Calculated properties

Calculations on Ga1 La4 Mg1 in Pm with r²SCAN yield a magnetization M of 0.11 μB per atom.
Calculations on Au2 Bi1 La5 in I4/mcm with r²SCAN yield a magnetization M of 0.14 μB per atom.
With r²SCAN, we obtain for Cl2 F4 Ir1 K1 in P42/mcm a magnetization M of 0.00 μB per atom.
With r²SCAN, we obtain for O6 Sc1 Sr2 Zr1 in P21/c a magnetization M of 0.10 μB per atom.
Calculations on K2 Mg1 Pa2 Se6 in C2/m with r2SCAN+rVV10 yield a magnetization M of 0.00 μB per atom.
Calculations on NaCu2TeCl8 in P-1 with r2SCAN+rVV10 yield a magnetization M of 0.08 μB per atom.
With r2SCAN+U, we obtain for Li5Ni4MnO10 in P-1 a magnetization M of 0.40 μB per atom.
With r2SCAN+U, we obtain for Cr1 O6 Pb1 Sb1 in P-31c a magnetization M of 0.00 μB per atom.